Calculated properties

[r²SCAN with HSE06 band edges] As1 Cu1 Sr1 [P63/mmc], vanadium replacing copper, under the most favorable growth conditions for the defect (remark: further charges may be stable): ΔEf(q = +1) with the Fermi energy at the VBM = 1.55 eV, ΔEf(q = 0) with the Fermi energy at the VBM = 1.50 eV
[r²SCAN] BeSiAsP [I212121]: calculated smallest direct gap = 1.37 eV
[DD-RSH-CAM] Suzuki phase Na6CdCl8, lithium replacing cadmium (Li_Cd): charge-state transition level (+1/0) referenced to the VBM = 2.10 eV, donor ionization energy (+1/0) = 5.99 eV, acceptor ionization energy (0/−1) = 2.18 eV, charge-state transition level (0/−1) under the CBM = 5.92 eV
[r²SCAN] monoclinic ZrO2, interstitial manganese diffusion, charge state +3, unpaired electrons: 4: migration barrier Em in the [1 0 1] direction = 2.72 eV, upper-bound migration barrier for 3D percolation = 2.85 eV
[r²SCAN+rVV10 with HSE06 band edges] Ag2SnSeS2 [Cmc21], S vacancy, in the growth that favours it most (remark: further charges may be stable): ΔEf(q = 0) with the Fermi energy at the VBM = 0.84 eV
[r²SCAN] Sc0.754Y0.246N [Fm-3m], randomly substituted solid solution: average volume per atom = 12.2 Å³/atom
[r²SCAN] Sr2CaO3 [P-3m1], (21-32) surface, ending in Sr2CaO3 over Sr2CaO3, from the bulk band edges: ionization potential = 4.05 eV
[r²SCAN+U] Ta2V0.75Mg0.25O6 [P42/mnm], randomly substituted solid solution: mean nearest-neighbor V–O bond distance = 2.12 Å, mean nearest-neighbor Mg–O bond distance = 2.10 Å